Simulation summary

formula, symmetry, case, theory, remark, result
CoCl2(10-14), -, "reaction CoH* + Cl* + H2(g) → CoH2* + HCl(g) at a top Co atom (originally bonded to 5 Cl), 1.49 nm² cell", rev-vdW-DF2//r2SCAN+rVV10, not checked against measurements; a state may be metastable; another spin state is close in energy; includes a rearrangement of the surface; its electronic state is in doubt, ligand uptake energy (negative = exothermic) 0.44 eV
orthorhombic ScGe, #63, "(010) surface orientation, in-plane transport direction orthogonal to [001], no grain boundaries, purely diffuse surface scattering", r2SCAN + a Boltzmann size-effect model, not checked against measurements; its bulk resistivity comes from a calculation that missed its lab check, electrical resistivity at T = 295 K for a square cross-section interconnect line with 5 nm width 200 μΩ cm; electrical resistivity at T = 295 K for a square cross-section interconnect line with 10 nm width 129 μΩ cm; electrical resistivity at T = 295 K for a square cross-section interconnect line with 20 nm width 94.3 μΩ cm
amorphous Ga2O3, -, "O atom (bonded to 3 Ga; 2.59 Å from the defect) at an O vacancy (charge +2; the missing O was bonded to 3 Ga; nearest metals Ga at 2.3 Å, Ga at 2.4 Å, Ga at 2.7 Å, Ga at 3.0 Å and Ga at 3.3 Å)", DFT-r2SCAN, such values missed their lab check; a learned potential made the glass, NQCC C_Q for ¹⁷O 5.24 MHz; quadrupolar asymmetry parameter η_Q 0.52
monoclinic (P21/c) ZrO2 with Sr on 3.12% of the cation sites and compensating vacancies on 1.56% of the O sites, -, "stress-free, one quasi-random Zr31SrO63 cell", r2SCAN+rVV10, -, ECN of Sr 5.7; average length of bonds to Sr 2.398 angstrom; ECN of Zr 6.6; average length of bonds to Zr 2.140 angstrom; ECN of O 3.4; average length of bonds to O 2.143 angstrom
gas-phase reaction [TaEt5]2 → 2 TaEt5, -, -, ωB97M-V//PBE0-D3(BJ), not checked against measurements; the dimer is a loose pair, "298 K dissociation enthalpy 6.0 kJ/mol; ΔG (298 K, 1 bar) -35 kJ/mol; ΔG (500 K, 1 bar) -72 kJ/mol; ΔG (700 K, 1 bar) -109 kJ/mol"
amorphous Ga-Zn oxide (Ga:Zn = 5:1), -, "O atom (neighbours Ga at 1.86 Å (which has 4 O), Ga at 1.87 Å (5 O), Ga at 1.87 Å (5 O)), defect-free, quenched sample 1", LAK ΔSCF on r2SCAN geometries, not checked against measurements; a learned potential made the glass, XPS chemical shift ΔE_b of the O 1s level relative to its mean in the defect-free film 0.61 eV
Ru(CO)4* dissociation into Ru(CO)3* and CO* on H-precovered Ru(0001) (3.9 H/nm²), -, A = 1.02 nm², r2SCAN+rVV10//rev-vdW-DF2, the same calculation in rev-vdW-DF2 missed its lab check on clean surfaces' barriers; the search may have missed a lower arrangement of the layer; an earlier saddle may be higher; the clean surface's value is doubtful, "transition-state destabilization relative to the clean surface, both energies referenced to the gas (positive = less stable) 0.16 eV"
"Ca-Nb co-doped m-HfO2 (P21/c), 3.12 cat% Ca and 6.25 cat% Nb", -, "cell and ions relaxed to zero stress, single Hf29Nb2CaO64 SQS cell", DFT-r2SCAN, not checked against measurements, shortest pseudocubic lattice parameter 5.113 angstrom; intermediate axis length of the pseudocubic unit cell 5.183 angstrom; length of the longest pseudocubic cell edge 5.294 angstrom
lone Cu atom adsorbed on Co(0001) with both in-plane lattice constants expanded by 1.5%, -, -, transition-state theory on RPBE, "not checked against measurements; only a scale, as the barrier is under 3 kT", single-path hopping rate in the most favourable direction at 25 °C 1.3e+11 s⁻¹; single-path hopping rate in the most favourable direction at 100 °C 2.2e+11 s⁻¹; single-path hopping rate in the most favourable direction at 250 °C 4e+11 s⁻¹; single-path hopping rate in the most favourable direction at 400 °C 5.5e+11 s⁻¹
"otherwise clean, 2×1-reconstructed (001) face of silicon with rebonded steps of type SB", -, "reaction H* + H* → H2(g) (recombinative desorption) at two neighbouring rebonded atoms at a step's foot (Si-H and Ge-H), surface supercell of 4.73 nm²", rev-vdW-DF2//r2SCAN+rVV10, "not checked against measurements; a structure isn't fully relaxed; the steps were kept buckled, though a level form with spins is lower in some methods", "reaction energy to the separated products 1.43 eV; reaction energy, final state = products on the surface before desorption 1.37 eV; desorption energy of the gaseous product 0.06 eV"
a-InZnO (In:Zn = 1:5), -, "O atom (neighbours Zn at 1.92 Å (which has 4 O), Zn at 1.94 Å (4 O), Zn at 1.95 Å (4 O), Zn at 2.14 Å (4 O); 2.42 Å from the defect) at interstitial H (charge -1; as H on metal; nearest metals Zn at 1.6 Å, Zn at 1.7 Å, Zn at 2.7 Å, Zn at 2.7 Å and Zn at 2.8 Å)", DFT-r2SCAN, such values missed their lab check; a learned potential made the glass; usually not the lowest form at this charge, NQCC C_Q for ¹⁷O 2.88 MHz; quadrupolar asymmetry parameter η_Q 0.76
clean Si(100)-p(2×2) surface with asymmetric dimers, -, "surface Si atom (bonded to 3 Si, and to N of the adsorbate; 0.4 Å below the adsorbate-free surface's top heavy atom; one of 2 alike) beside intact adsorbed ZrCp(NMe2)3, surface coverage 0.85 nm⁻²", r2SCAN ΔSCF on r2SCAN+rVV10 geometries, "its lab check passed, but had no case like this; partly dissociated, with a bond stretched by over 18%", "Si 2p3/2 core ionization energy (relative to the vacuum level of the surface with no adsorbate, calibrated using one experimental peak) 104.71 eV; E_B(Si 2p3/2) − E_B(substrate Si 2p3/2) 0.47 eV; initial-state contribution to the Si 2p3/2 core-level shift relative to the substrate peak 0.32 eV; screening component of the substrate-referenced silicon 2p3/2 binding-energy shift 0.15 eV"
pristine tungsten (110) substrate, -, "C atom (in C5O5W; bonded to O and W, and to 3 W of the surface; C-O 1.38 Å, C-W 2.25 Å, C-surface W 2.09 to 2.27 Å) of reacted W(CO)6 (split into C5O5W (on W) and CO (on W)), surface coverage 0.88 nm⁻²", r2SCAN+rVV10, other products may be lower, height above the topmost non-hydrogen atom of the adsorbate-free surface 1.3 angstrom
amorphous HfO2 film on amorphous InGaZnO4, -, O atom (bonded to 2 Zn at 1.85 to 1.87 Å and 1 In at 2.01 Å; 3.8 Å from the defect's centre; at the interface) at an O vacancy with added F (charge +1; 0.8 Å into the amorphous InGaZnO4 from the interface) in a stack, r2SCAN ΔSCF on HSE06 geometries, atoms' shifts narrowly missed their lab check; one small model of the interface; includes a wider rearrangement of the stack; atoms move off their sites, O 1s chemical shift from the average binding energy in the bulk-like region of the amorphous InGaZnO4 in the absence of the defect -0.37 eV
amorphous In-Ga oxide (In:Ga = 1:1), -, "O atom (bonded to 3 In; 2.71 Å from the defect) at an O vacancy holding two H (charge 0; as two H on metals; the missing O was bonded to 2 In and 1 Ga; nearest metals Ga at 1.9 Å, In at 2.1 Å, In at 2.2 Å, Ga at 3.6 Å and In at 3.7 Å)", DFT-r2SCAN, such values missed their lab check; a learned potential made the glass, NQCC C_Q for ¹⁷O 4.50 MHz; quadrupolar asymmetry parameter η_Q 0.41
aqueous [Nb(C6H6O7)(OH)3], -, "distorted octahedral, singlet, ligand bound by 1 alcohol O and 2 carboxyl O, protonated at carboxyl O ×2; ligand, in any protonation state: citrate", ωB97M-V/SMD//B3LYP-D4 with no outer waters, -, Wiberg bond order from Nb to the ligand's alcohol O 0.74; lowest Nb–O(carboxyl) Wiberg bond index 0.24; maximum Nb–O(carboxyl) Wiberg bond index (WBI) 0.48; minimum Nb–OH Wiberg bond order 0.97; largest Nb–O(hydroxo) Wiberg bond index 1.01
rhombohedral Sb2Te3, -, Zr substituting for Sb (ZrSb), DD-RSH-CAM, -, "shortest Zr–Te bond length, q = +1 2.91 angstrom; distance of the Zr atom from the lattice site, charge +1 0.20 angstrom"
4H-SiC, #186, "B substituting for C neighboring B substituting for Si (BC–BSi), most favourable atomic arrangement for each defect charge", DD-r2SCAN, the pair may not be bound; not checked against measurements, "Ω_rel for q = -2 with E_F at the valence-band maximum -0.5 Å^3; ΔV_rel (q = -2, E_F = E_C) -1.5 Å^3; gradient of formation energy against tensile biaxial strain, (001) plane, charge -2, p-type limit (E_F at VBM) 80 meV/%; rate of change of the formation energy with uniaxial-stress tensile strain along [100], q = -2, Fermi energy at the valence band edge, lowest value over orientations 31 meV/%; strain coefficient of the formation energy (tension positive) for uniaxial loading along [100] with free lateral relaxation, most positive over orientations, charge -2, Fermi level at E_V 35 meV/%"
gaseous RuO2I2, -, name: diiododioxoruthenium, PBE0-D3(BJ)//ωB97X-D3(BJ), not checked against measurements; the double hybrid and the other functionals disagree, ionisation energy (vertical) 9.36 eV
O at a Σ = 13 (510)[001] symmetric tilt GB in body-centred cubic Mo, -, 1 solute atom per 0.76 nm², DFT-r2SCAN, this method missed its lab check, "segregation energy at the most stable site, relative to an interstitial site in bulk Mo (negative = favorable segregation) -2.62 eV"
interfacial Si dangling bond with two Si and one O neighbours at SiO2 on Si0.75Ge0.25(001) coherently strained to Si, -, "0.7 Å into the Si0.75Ge0.25 from interface 2, total charge +1, reaction: Si-H + H in a bond of the channel → bare Si + H2", r2SCAN + transition-state theory with a kT/h prefactor, one path at one site in one model; the H2 is bound to the site; the same calculation in HSE06 missed its lab check, "common logarithm of the forward rate coefficient in s⁻¹, with zero-point correction, at 125 °C 2.1; common logarithm of the forward rate coefficient in s⁻¹, with zero-point correction, at 400 °C 6.8; common logarithm of the zero-point-corrected back-reaction rate in s⁻¹ at 125 °C 7.4; common logarithm of the zero-point-corrected back-reaction rate in s⁻¹ at 400 °C 9.9"
Hf(NMe2)4 adsorbed on a free monolayer of WS2, -, "not dissociated, surface concentration 0.72E14 cm-2", HSE06-D3//r2SCAN+rVV10, not checked against measurements, adsorption energy E_ads (negative = exothermic) -1.11 eV
gaseous FeCp(CO)⁻, -, "triplet, anion of: carbonyl(cyclopentadienyl)iron", ωB97X-D3(BJ), -, Hirshfeld charge on Fe -0.05 e; total Hirshfeld charge of the cyclopentadienyl group -0.49 e; Hirshfeld fragment charge of CO -0.46 e; spin population (Hirshfeld) of the iron atom 2.37; sum of Hirshfeld atomic spin populations over the Cp ligand 0.07; spin population (Hirshfeld) of coordinated CO -0.44
unsupported 5-cation-layer ZrO2 (101) slab cleaved from the tetragonal P42/nmc phase, -, "Miller indices referred to a 3.6 × 3.6 × 5.2 Å cell, under +1.5% biaxial strain, clean surfaces", LDA on r2SCAN+rVV10 geometries, not checked against measurements, bulk energy change from the unstrained monoclinic (P21/c) phase to the parent crystal at the slab's strain 81.6 meV per cation
"aqueous conversion of [Ta(HCO3)(OH)4(H2O)] (distorted octahedral, singlet, ligand bound by 1 O, protonated at O) to [Ta(CO3)(OH)3(H2O)2] (pentagonal bipyramidal, singlet, ligand bound by 2 O)", -, "balanced by liquid water; ligand, in any protonation state: carbonate", r2SCAN-D4/SMD//B3LYP-D4 with no outer waters, not checked against measurements, ΔG⦵ at 25 °C 4.1 kJ/mol
polar orthorhombic (Pca21) ZrO2 with Si on 6.25% of the cation sites, -, "(111) film, -1% epitaxial strain, one Zr30Si2O64 SQS supercell", r2SCAN+rVV10, -, "V per cation 33.48 Å^3; average anion off-centering along the polar direction, relative to the fluorite sites 0.219 angstrom; σ_in-plane, mean (+ tensile, − compressive) -3.9 GPa"
Si2H6* + F* -> SiH3SiH2* + HF* step on the Si-terminated tetragonal WSi2(112) slab, -, -, RPBE//rev-vdW-DF2, not checked against measurements, "energy change of the surface reaction, each species adsorbed on its own 0.77 eV"
the product complex of the gas-phase silylation Al(N(CH3)2)3 + SiH4 → Al(N(CH3)2)2(SiH3) + HN(CH3)2, -, singlet, PW6B95-D3(BJ)//ωB97X-D3(BJ), not checked against measurements, ΔH(298 K) relative to separated reactants -32.1 kJ/mol
interstitial F in amorphous In-Ga-Zn oxide (In:Ga:Zn = 5:1:3), -, "charge -1, as a fluoride ion, with F bonded to Ga at 2.01 Å, In at 2.24 Å, Zn at 2.44 Å", DFT-r2SCAN, a learned potential made the glass, "highest local vibrational mode frequency of the defect (harmonic, frozen host) 382 cm⁻¹; atoms-in-molecules (AIM) charge on that fluorine atom -0.82 e"
addition channel of the gas-phase MoO2F2 + BCl3 reaction leading to MoO(BCl2O)ClF2, -, -, ωB97X-D3(BJ), -, B···Cl distance for the cleaved bond in the product 4.48 angstrom; residual B···Cl Mayer bond order in the product after cleavage of that bond 0.00; product Mo-Cl bond length (bond formed by the reaction) 2.25 angstrom; Mayer bond index for the Mo-Cl bond formed in the product 1.10; product B-O bond length (bond formed by the reaction) 1.34 angstrom; Mayer bond index for the B-O bond formed in the product 1.33
a-InGaO (In:Ga = 1:5), -, "O atom (bonded to 2 In and 2 Ga at 1.90 to 2.54 Å), pristine, quenched model 1", HSE06 on r2SCAN geometries, such values missed their lab check; a learned potential made the glass, NQCC C_Q for ¹⁷O 4.12 MHz
gas-phase dissociation SiH2Me2 → SiHMe2 + H, -, -, r2SCAN-D4//ωB97X-D3(BJ), not checked against measurements, D_0 3.78 eV